First-principles data

Calculations on the reaction Si-H* + LaCp3 → Si-La(C5H5)2* + CpH (ligand exchange on a hydrogen-ended surface) on Si(100)-(2×1), with one H on each dimer atom (1.18 nm² cell) with HSE06-D3(BJ)//r2SCAN+rVV10 with a ωB97M-V cluster correction (remark: not checked against measurements) yield a reactant adsorption energy (negative if bound) of -0.90 eV, a ΔE from infinitely separated reactants to infinitely separated products of 0.98 eV, a ΔE_rxn from separated reactants to products still adsorbed on the surface of 0.35 eV and an energy required to desorb the gaseous product of 0.63 eV.
Calculations on the etch step (*N)2(*NH)Si(OCH3) + HF(g) → (*N)2(*NH)SiF + CH3OH(g) (HF replacing OCH3) on β-Si3N4(0001) with 6.0 NH2 and 6.0 NH per nm² (1.50 nm² cell) with RPBE//r2SCAN+rVV10 (remark: not checked against measurements) yield a reactant adsorption energy (negative if bound) of -0.54 eV.
With r2SCAN+rVV10, we obtain for the etch step (*Ge)Ge(OH)3 + HF(g) → *GeH + GeF(OH)3(g) (HF breaking the last Ge-Ge back bond; once the site has reacted with 2 H2O) on Ge(100)-(2×1), with one H on each dimer atom (1.28 nm² cell) (remark: not checked against measurements) a reactant adsorption energy (negative if bound) of -0.63 eV.
Calculations on the reaction O-SiCl3* + OH → O-SiCl2(OH)* + Cl (ligand's substitution by a radical; following O-H* + SiCl4 → O-SiCl3* + HCl; the grafted Si is bonded to one O of the surface) on α-cristobalite SiO2(101) at a hydroxyl coverage of 4.9 nm⁻² (one OH per silanol Si) (simulation cell of area 1.63 nm²) with RPBE//r2SCAN+rVV10 (remark: not checked against measurements) yield a reactant adsorption energy (negative if bound) of 0.01 eV, a ΔE from infinitely separated reactants to infinitely separated products of -0.87 eV, a ΔE_rxn (separated reactants → separated products, best site found) of -1.05 eV, a ΔE_rxn from separated reactants to products still adsorbed on the surface of -1.02 eV and an energy required to desorb the gaseous product of 0.15 eV.
Calculations on the reaction Si2H6(g) → SiH3* + SiH3* (dissociative adsorption; SiH3 goes to the Ga atom and SiH3 to the As atom) at two top atoms that face each other across a trough (bare Ga and bare As) on clean GaAs (110) (surface supercell of 1.35 nm²) with r2SCAN+rVV10 (remark: not checked against measurements) yield an adsorption energy before reaction (negative if bound) of -0.62 eV and a ΔE_rxn from the separated reactants to the product of -0.40 eV.
Calculations on the ligand transfer Cl* + Zn(C2H5)2 → C2H5* + ZnCl(C2H5), which hands C2H5 to a top Mg atom (originally bonded to 5 Cl) on (10-14) MgCl2 surface (cell area 1.56 nm²) with RPBE//r2SCAN+rVV10 (remark: not checked against measurements) yield an adsorption energy before reaction (negative if bound) of 0.43 eV, a reaction energy to the adsorbed products, referenced to the separated reactants, excluding desorption of 1.68 eV and an E_rxn for the most stable form of the surface found, isolated reactants to isolated products of 1.11 eV.
Calculations on the reaction Sn(NMe2)4 → Sn(NMe2)3* + NMe2* (dissociative adsorption) on bare HfO2(-111) slab of the monoclinic polymorph (surface supercell of 1.31 nm²) with HSE06-D3(BJ)//r2SCAN+rVV10 (remark: not checked against measurements) yield an adsorption energy before reaction (negative if bound) of -3.51 eV, a ΔE_rxn from the separated reactants to the product of -3.02 eV and a reaction energy at the most stable site found, from separated reactants to product of -3.83 eV.
Calculations on the reaction Al(CH3)3(g) → Al(CH3)2* + CH3* (dissociative adsorption; Al(CH3)2 goes to the As atom and CH3 to the In atom) at a threefold atom at the trench's edge and the dimer atom that it bears (bare In and bare As) on clean InAs(001) beta2(2x4) (surface supercell of 2.96 nm²) with HSE06-D3(BJ)//r2SCAN+rVV10 (remark: not checked against measurements) yield an adsorption energy before reaction (negative if bound) of -1.14 eV and a ΔE_rxn from the separated reactants to the product of -1.10 eV.
With r2SCAN+rVV10, we obtain for the ligand transfer F* + Al(CH3)3 → CH3* + AlF(CH3)2, which hands CH3 to a top Sc atom (originally bonded to 6 F) on sixfold-coordinated site on ScF3(100) (cell area 1.62 nm²) (remark: not checked against measurements) an adsorption energy before reaction (negative if bound) of -1.97 eV, a ΔE_r from isolated reactants to desorbed products of 0.53 eV, a reaction energy to the adsorbed products, referenced to the separated reactants, excluding desorption of -1.97 eV and an energy change on desorption of the gaseous product of 2.50 eV.
Calculations on the ligand transfer F* + SOCl2 → Cl* + SOFCl, which hands Cl to a top La atom (originally bonded to 9 F) on (0001) LaF3 surface (cell area 1.33 nm²) with ωB97M-V//r2SCAN+rVV10 (remark: not checked against measurements) yield an adsorption energy before reaction (negative if bound) of -0.80 eV, a ΔE_r from isolated reactants to desorbed products of -0.38 eV, a reaction energy to the adsorbed products, referenced to the separated reactants, excluding desorption of -0.93 eV and an energy change on desorption of the gaseous product of 0.56 eV.
Calculations on the reaction O-WF5* + H2O → O-WF4(OH)* + HF (co-reactant's ligand exchange; following O-H* + WF6 → O-WF5* + HF; the grafted W is bonded to one O of the surface) on hydroxylated Al2O3(0001) of the α phase, with 15.3 bridging OH groups per nm² (simulation cell of area 1.37 nm²) with RPBE//r2SCAN+rVV10 (remark: not checked against measurements) yield a reactant adsorption energy (negative if bound) of -0.28 eV and a ΔE_rxn (separated reactants → separated products, best site found) of 0.20 eV.
Calculations on the etch step *InCl + HCl(g) → *InCl-Cl + H (on 1 O) (HCl splitting its H-Cl bond; once the site has reacted with 1 HCl) on bare C-type (bixbyite) In2O3(111) (in-plane cell area of 1.78 nm²) with RPBE//r2SCAN+rVV10 (remark: not checked against measurements) yield a reactant adsorption energy (negative if bound) of 0.07 eV.